Crystal & Symmetry & System & Theory & Remark & Result \\
\hline
amorphous InGaZnO$_{4}$ generated with a cooling rate of 3 K/ps & - & In atom (bonded to 5 O at 2.04 to 2.40 Å), defect-free, quenched sample 4 & r2SCAN with semicore states & such values missed their lab check, which had only other elements; a learned potential made the glass & quadrupole coupling C_Q of ¹¹⁵In -203 MHz \\
amorphous SiOCN with 11% H (modelled as Si40O40N18C10H14) & - & reaction Si-O + HF → Si-F + H-O of one molecule with one Si-O bond, at one 1.62 Å bond picked as typical, with the attacked Si bonded to 3 O and 1 N, and the leaving O to 2 Si at an angle of 120° to the bond & PBE0-D3(BJ) on r2SCAN+rVV10 geometries & the same calculation in r2SCAN+rVV10 missed its lab check on reaction energies; the glass is a bond-switching model; the attacked bond doesn't fully break & reaction energy (from the free gas and the empty glass, negative if favourable) 0.64 eV \\
hydroxylated (0001) surface of α-Al$_{2}$O$_{3}$ at a bridging OH coverage of 15.3 nm⁻² & - & band of the bend of OH bonded to two Al and Hf (the lower in wavenumber of 2 such; 2 modes per cell) at the reacting site before the step O-HfCl3* + H2O → O-HfCl2(OH)* + HCl (earlier: HfCl4 binds at O-H and loses Cl as HCl), 1.4 nm² cell & r2SCAN+rVV10 & such values missed their lab check in r2SCAN+rVV10; less sure, as it couples to atoms that were held & harmonic wavenumber (intensity-weighted mean) 859 cm-1; harmonic wavenumber with D in place of H 672 cm-1 \\
a 5-layer stack of WS2 in AbA CaC BcB CbC BaB stacking & - & sites lettered from the bottom, anions in capitals & HSE06-D3(BJ) on r2SCAN+rVV10 geometries & not checked against measurements & electrostatic potential step (vacuum above minus below) 49.7 mV; out-of-plane 2D polarization (positive upward) 0.440 pC/m \\
ruthenium metal & P6$_{3}$/mmc, #194 & free-standing 2.99 nm thick (0001) film, 14 atomic layers & RPBE on rescaled r2SCAN geometries & - & density of states at the Fermi level 1.01 states/(eV atom) \\
H$_{2}$S/Pt(111), clean surface & - & coverage 0.94 per nm², intact & RPA@PBEsol//r2SCAN+rVV10 & this method missed its lab check & adsorption energy (negative if bound) -0.96 eV \\
step NH$_{2}$* + O* → NH* + OH* on Mo$_{3}$Si(110) with Si termination & - & - & RPBE//rev-vdW-DF2 & not checked against measurements & reaction energy (each species adsorbed separately) 0.23 eV \\
W_5 cluster on the clean MgO(100) surface & - & unreacted with the surface & rev-vdW-DF2 & the same calculation in r2SCAN+rVV10 missed its lab check; the flat form isn't level & energy of the heaped or upright form less the flat-lying form -2.32 eV \\